First-principles data

crystal	case	theory	remark	ionic polarization calculated from formal charges [μC cm⁻²]
perovskite CaTiO3 with 1 K for Ca and 1 Ta for Ti in 8 formula units	one quasi-random cell, stress-free, space group P1, pseudocubic axes a ≤ b ≤ c	PBEsol	not checked against measurements; the perovskite cell's tilts and polarity may come from its cation order; the cell is polar, so this may be a frozen ferroelectric's response; includes local shifts around the defects	13.1
(110)-oriented SrTiO₃/SrHfO₃ perovskite superlattice	P21 structure at zero stress, 3 + 1 cation planes per period, a ≤ b (pseudocubic)	PBEsol	not checked against measurements; the cell is polar, so this may be a frozen ferroelectric's response; omits the quantum motion that keeps real SrTiO3 non-polar	15.9
Sr-site co-doped Ruddlesden-Popper Sr₅Ti₄O₁₃ (1 La + 1 Na per 2-formula-unit cell)	lowest-energy arrangement found, stress-free, in C2, axes from the undistorted RP structure with a ≤ b	LDA	not checked against measurements; functionals disagree on whether it's polar; the cell is polar, so this may be a frozen ferroelectric's response; its symmetry isn't settled; includes local shifts around the defects	6.2
anatase cell of 16 TiO₂ units with indium replacing 1 of the titanium atoms and 1 Li in the interstices	lowest-energy atomic arrangement found, Pmm2 after optimization at zero stress, referred to ideal anatase axes a ≤ b	LDA	not checked against measurements; functionals give different space groups; the cell is polar, so this may be a frozen ferroelectric's response; includes local shifts around the defects	1.0
(Ga, W) co-doped rutile TiO₂ with 2 Ga and 1 W on Ti sites in 16 formula units	most favourable arrangement found, vanishing stress tensor, Fmm2, reference rutile cell axes with a ≤ b	r²SCAN+rVV10	not checked against measurements; the cell is polar, so this may be a frozen ferroelectric's response; undoped rutile TiO2 comes out much too soft; includes local shifts around the defects	2.8
perovskite BaTiO₃:Bi,Sc (4 Bi_Ba + 4 Sc_Ti per 8 f.u.)	single SQS, fully relaxed, space group Cc, pseudocubic a ≤ b ≤ c	r²SCAN+rVV10	not checked against measurements; the cell is polar, so this may be a frozen ferroelectric's response; includes local shifts around the defects	52.0
a (111) superlattice of perovskite BaTiO3 and BaZrO3	2 and 2 cation planes in turn, stress-free, space group Cm, pseudocubic axes a ≤ b ≤ c	r²SCAN+rVV10	not checked against measurements; functionals disagree on whether it's polar; the cell is polar, so this may be a frozen ferroelectric's response	7.6
perovskite KTaO₃:Nb (1 Nb_Ta per 8 f.u.)	space group R3m, zero stress, pseudocubic axes with a ≤ b ≤ c	PBEsol	not checked against measurements; functionals disagree on whether it's polar; the soft mode is very sensitive to the pseudopotentials; the cell is polar, so this may be a frozen ferroelectric's response; includes local shifts around the defects	5.1
a (001) superlattice of perovskite SrTiO3 and SrHfO3	2 and 2 cation planes in turn, stress-free, space group Pmc21, pseudocubic axes a ≤ b	r²SCAN+rVV10	not checked against measurements; the cell is polar, so this may be a frozen ferroelectric's response; omits the quantum motion that keeps real SrTiO3 non-polar	12.5
anatase TiO2 with 1 Bi for Ti and 1 F for O in 16 formula units	lowest arrangement found, stress-free, space group Pm, the ideal anatase cell's axes a ≤ b	PBEsol	not checked against measurements; functionals give different space groups; the cell is polar, so this may be a frozen ferroelectric's response; includes local shifts around the defects	2.0
perovskite CaTiO₃:Zn (1 Zn_Ca per 8 f.u.)	stress-free cell, Pm, pseudocubic setting with a ≤ b ≤ c	LDA	not checked against measurements; the perovskite cell's tilts and polarity may come from its cation order; the cell is polar, so this may be a frozen ferroelectric's response; includes local shifts around the defects	23.5
Ca-substituted BaZrO₃ perovskite (1 Ca replacing Zr, 1 O vacancy, 8-f.u. cell)	configuration: lowest-energy found, stress: none, space group: Pm, axes: pseudocubic (a ≤ b ≤ c)	LDA	not checked against measurements; the cell is polar, so this may be a frozen ferroelectric's response; includes local shifts around the defects	2.1
CaTiO₃ in the perovskite structure with 1 H_i and 1 Ti-site In per 8 f.u.	lowest-energy configuration found, zero stress, space group P1, pseudocubic axes with a ≤ b ≤ c	LDA	not checked against measurements; the cell is polar, so this may be a frozen ferroelectric's response; includes local shifts around the defects	8.0
rutile TiO2 with 1 Gd for Ti and 1 F for O in 16 formula units	lowest arrangement found, stress-free, space group Cm, the ideal rutile cell's axes a ≤ b	PBEsol	not checked against measurements; the rutile cell can't hold a distortion that may lower it; the cell is polar, so this may be a frozen ferroelectric's response; undoped rutile TiO2 comes out much too soft; includes local shifts around the defects	9.5